First-principles data

With HSE06, we obtain for cubic AgRhCuSi in F-43m a bulk modulus of 175 GPa.
Calculations on trigonal CdHgZn<sub>6</sub>Te<sub>8</sub> in P3m1 with PBEsol yield a bulk modulus of 47 GPa.
With SevenNet-0 (machine-learned potential), we obtain for ZrSi4C5 in P3m1 a bulk modulus of 201 GPa.
Calculations on monoclinic Sc<sub>6</sub>SnSi<sub>2</sub>Te<sub>3</sub> in C2/m with PBEsol (remark: doubtful: it relaxed to a cell whose proportions differ from the given one's by over 8%) yield a bulk modulus of 71 GPa.
With PET-OMat-S (machine-learned potential), we obtain for rhombohedral Ca<sub>2</sub>IrPt<sub>3</sub> in R-3m a bulk modulus of 138 GPa.
With PBEsol, we obtain for tetragonal LaAgBi<sub>2</sub> in P4/nmm a bulk modulus of 63 GPa.
With PET-OMAD-S (machine-learned potential), we obtain for SrLuAgS3 in Cmcm a bulk modulus of 53 GPa.
With HSE06, we obtain for tetragonal Al<sub>3</sub>P<sub>2</sub>As in I-4m2 a bulk modulus of 86 GPa.
With PBEsol, we obtain for tetragonal BaAuSi<sub>2</sub>Ge in I4mm a bulk modulus of 79 GPa.
Calculations on tetragonal SrCaCd in P4/nmm with PET-MAD-S 1.6 (machine-learned potential) yield a bulk modulus of 21 GPa.
With PBEsol, we obtain for orthorhombic TaNbC<sub>2</sub> in Pmmn a bulk modulus of 333 GPa.
Calculations on CdInSbSe in R3m with SevenNet-l3i5 (machine-learned potential) yield a bulk modulus of 41 GPa.
Calculations on rhombohedral In<sub>3</sub>Al<sub>2</sub>P<sub>3</sub>Sb<sub>2</sub> in R3m with PET-OMat-S (machine-learned potential) yield a bulk modulus of 52 GPa.
Calculations on rhombohedral CsGeF<sub>3</sub> in R3c with SevenNet-0 (machine-learned potential) yield a bulk modulus of 12 GPa.
With MACE-MPA-0 (machine-learned potential), we obtain for trigonal Zr<sub>2</sub>TaVN<sub>4</sub> in P3m1 a bulk modulus of 257 GPa.
With MACE-MPA-0 (machine-learned potential), we obtain for tetragonal La<sub>6</sub>Pb<sub>3</sub>O<sub>2</sub> in I4/mmm a bulk modulus of 48 GPa.